rev-vdW-DF2 gives the cleavage of the N,N'-dimethylacetamidinate ligand from adsorbed AlH(Me-amd) on Al/Ni-terminated NiAl(110) (both fragments remaining adsorbed) (Me-amd: N,N'-dimethylacetamidinate) (remark: the saddle has no imaginary mode on a rigid slab) an aluminum-nitrogen distance in the activated complex (bond being broken) of 2.43 Å, a q_ads(TS), net Bader charge of -0.39 e and a zero-point energy contribution to the forward activation barrier of -0.03 eV. rev-vdW-DF2 gives the reaction Al(N(CH3)2)2(iPr-amd)* → Al(N(CH3)2)2* + iPr-amd* on Al/Co-terminated CoAl(110) (iPr-amd: N,N'-diisopropylacetamidinate) an aluminum-nitrogen distance in the activated complex (bond being broken) of 2.47 Å, an abs(ν_imag) at the TS, rigid slab of 50 cm^-1, a q_ads(TS), net Bader charge of -0.39 e and a zero-point energy contribution to the forward activation barrier of -0.07 eV. rev-vdW-DF2 gives ligand detachment on Al-terminated Al₃Ta(110) (Al(N(CH₃)₃) → Al + N(CH₃)₃, all species adsorbed) an aluminum-nitrogen distance in the activated complex (bond being broken) of 3.11 Å, an abs(ν_imag) at the TS, rigid slab of 41 cm^-1, a q_ads(TS), net Bader charge of 0.04 e and a zero-point energy contribution to the forward activation barrier of -0.04 eV. rev-vdW-DF2 gives AlH₃(N(CH₃)₃)* → AlH₃* + N(CH₃)₃* on Al/Sc-terminated Al₃Sc(111) (remark: it probably has a faster way to split) an aluminum-nitrogen distance in the activated complex (bond being broken) of 3.50 Å, an abs(ν_imag) at the TS, rigid slab of 46 cm^-1, a q_ads(TS), net Bader charge of -0.65 e and a zero-point energy contribution to the forward activation barrier of -0.07 eV. rev-vdW-DF2 gives the reaction Al(CH3CH(CH2)CH3)(iPr-amd)* → Al(CH3CH(CH2)CH3)* + iPr-amd* on Al-terminated θ-CuAl2(001) (iPr-amd: N,N'-diisopropylacetamidinate) (remark: the saddle has no imaginary mode on a rigid slab; DFT didn't follow the whole path) an aluminum-nitrogen distance in the activated complex (bond being broken) of 3.32 Å and a zero-point energy contribution to the forward activation barrier of -0.04 eV.